First-principles data

r²SCAN predicts that Na2LiTaNb2O6 (P3m1, trigonal) has a bulk modulus of 167 GPa.

r²SCAN+U gives Cu2HgO2 (C2/m) a bulk modulus of 38 GPa.

r²SCAN+rVV10 predicts that ordered In0.75Al0.25N (I-42m, tetragonal) has a bulk modulus of 160 GPa.

r²SCAN gives GaAlO3 (R3c) a bulk modulus of 244 GPa.

r²SCAN gives Ni3Sb (I4/mmm) a bulk modulus of 182 GPa.

r²SCAN+rVV10 gives LiTlSe (P3m1) a bulk modulus of 21 GPa.

r²SCAN+U predicts that CuVO3 (R3c, rhombohedral) has a bulk modulus of 139 GPa.

r²SCAN+rVV10 gives ScBr2Cl (Immm, orthorhombic) a bulk modulus of 24 GPa.

r²SCAN predicts that Co2AlSi (Fm-3m) has a bulk modulus of 222 GPa.

r²SCAN gives V6GaSi (Pm-3) a bulk modulus of 193 GPa.

r²SCAN predicts that Nb8CuCd (P4mm, tetragonal) has a bulk modulus of 157 GPa.

r²SCAN+rVV10 predicts that alpha-MnS (Fm-3m, cubic) has a bulk modulus of 87 GPa. As measured, MnS (Fm-3m) has a bulk modulus of 72 GPa.